{"compound": "HfMo2O8", "space_group": "P4/nnc", "method": "r²SCAN", "shear modulus [GPa]": 40, "Young's modulus [GPa]": 97}
{"compound": "potassium sulphide", "space_group": "Pnma", "system": "P-on-S substitution (PS)", "method": "r2SCAN+rVV10, against HSE06's band edges", "defect's donor level, below the conduction-band bottom [eV]": 2.35, "defect's acceptor level, above the valence-band top [eV]": 2.13, "defect's deepest level, from the nearer band edge [eV]": 1.31}
{"compound": "RbNaCaLu₄O₈", "space_group": "P2/c", "method": "HSE", "theoretical least direct gap [eV]": 5.44}
{"compound": "InAs2O6", "space_group": "P63", "method": "HSE", "theoretical band gap [eV]": 4.03}
{"compound": "K₁₁Zn₈InF₂₈", "space_group": "C2/m", "method": "derived from HSE06, and from the study of self-trapping (r2SCAN+rVV10, with the carrier's self-interaction removed), with any spin-orbit correction", "theoretical band gap, with any spin-orbit shift, less the depth of the self-trapped hole's level [eV]": 1.76}
{"compound": "SrCu₁₆Be₇Si₈Te₃₂", "space_group": "P-42m", "method": "HSEsol", "volume [Å³/atom]": 25.2}
{"compound": "CaCdIn(OH)S₃", "space_group": "P3m1", "method": "HSE06+D3", "theoretical band gap [eV]": 1.52}
{"compound": "NaIrO₃", "space_group": "R-3", "method": "r²SCAN", "theoretical band gap [eV]": 0.18}
{"compound": "LaMoO₅", "space_group": "P2₁/c", "method": "r²SCAN", "formation energy [eV/atom]": -2.63}
{"compound": "LiNbCu₂", "space_group": "I-4", "method": "r²SCAN", "formation energy [eV/atom]": 0.13}
{"compound": "Ta9Au8C6", "space_group": "P-3", "method": "r²SCAN", "net magnetic moment [μB/atom]": 0.00}
{"compound": "La3AgO6", "space_group": "P2/m", "system": "(011) surface", "method": "r²SCAN", "surface energy [J/m2]": 0.76}
{"compound": "CsAg2VSeS3", "space_group": "P1", "method": "r2SCAN+rVV10", "density [g/cm³]": 4.45, "energy above competing phases [meV/atom]": 69, "cohesive energy [eV/atom]": 3.75}
{"compound": "V2W3O14", "space_group": "R-3m", "method": "r2SCAN+D4", "volume [Å³/atom]": 13.9}
{"compound": "RbBa2VO5", "space_group": "I4/mcm", "method": "HSE", "theoretical least direct gap [eV]": 2.97}
{"compound": "La₁₂Nb₄O₂₇Se", "space_group": "P1", "method": "r²SCAN", "shear modulus [GPa]": 54, "Young's modulus [GPa]": 137}
{"compound": "Al₂Te₂Se", "space_group": "Imm2", "method": "r2SCAN+rVV10", "volume [Å³/atom]": 29.9}
{"compound": "Ba₂SrB₂N₄", "space_group": "Fd-3m", "method": "HSE", "theoretical least direct gap [eV]": 3.06, "theoretical band gap with spin-orbit coupling [eV]": 3.04}
{"compound": "celestite (strontium sulfate)", "method": "r2SCAN, without spin-orbit coupling, averaged at 300 K, over all directions", "mean hole mass [mₑ]": 4.09}
{"compound": "Fe₅Al₃", "space_group": "Im-3m", "method": "r²SCAN", "volume [Å³/atom]": 12.4}
{"compound": "Li₄BeO₃", "space_group": "Cccm", "method": "r²SCAN", "formation energy [eV/atom]": -2.17}
{"compound": "K₃AlTe₃", "space_group": "P2₁/c", "method": "r2SCAN+rVV10", "shear modulus [GPa]": 7, "Young's modulus [GPa]": 19}
{"compound": "Ta₈W", "space_group": "P-31m", "method": "r2SCAN+rVV10", "formation energy [eV/atom]": -0.02}
{"compound": "CaIrO₄", "space_group": "P2₁", "method": "r²SCAN", "net magnetic moment [μB/atom]": 0.00}